r²SCAN predicts that YCoF₅ (space group C2/c) has a lattice parameter along the a axis of 8.956 Å, a lattice constant b of 6.666 Å and a unit-cell edge length c of 7.493 Å.
r²SCAN gives a 2D sheet of NbWSnS₆ a lattice parameter along the a axis of 3.368 Å, a lattice constant b of 17.75 Å and an out-of-plane distance between the outermost atoms of 3.188 Å.
HSE06 gives ZnSb2 (space group P43212) a lattice parameter along the a axis of 5.961 Å, a unit-cell edge length c of 21.28 Å, a ρ of 5.427 g cm⁻³, a mean nearest-neighbour (NN) spacing of 2.659 Å and a minimum interatomic distance of 2.658 Å.
HSE06 predicts that Si_{As} in BaTiAs₂O₈ (space group C2/m) (substitution level 1/8) has a lattice parameter along the a axis of 8.527 Å, a lattice constant b of 5.430 Å, a unit-cell edge length c of 7.792 Å, a mean distance between the dopant and its 4 nearest neighbours of 1.628 Å and a relative change in volume per atom of -0.014 %.
PBEsol predicts that a thin (110)-oriented layer of ErZn (with a thickness of about 7 Å) has a lattice parameter along the a axis of 3.506 Å, a lattice constant b of 4.958 Å, a mean nearest-neighbour (NN) spacing of 2.990 Å and an out-of-plane distance between the outermost atoms of 4.967 Å.
r2SCAN+rVV10 gives Br substituting for O in GeO (space group Pca21) (1 in 16) a lattice parameter along the a axis of 5.281 Å, a lattice constant b of 5.416 Å, a unit-cell edge length c of 4.788 Å, a mean distance between the dopant and its 3 nearest neighbours of 2.799 Å and a relative change in volume per atom of 8.468 %.
r2SCAN+rVV10 predicts that P_{Te} (site 1 of 6) in TiMo₃Se₂Te₆ (space group P3m1) (substitution level 1/18) has a lattice parameter along the a axis of 3.523 Å, a unit-cell edge length c of 27.33 Å, a mean distance between the dopant and its 3 nearest neighbours of 2.391 Å and a relative change in volume per atom of -1.462 %.
HSE06 predicts that K₂NaIrH₆ (space group Fm3̄m) has a lattice parameter along the a axis of 8.048 Å, a ρ of 3.815 g cm⁻³, a mean nearest-neighbour (NN) spacing of 1.984 Å and a minimum interatomic distance of 1.682 Å.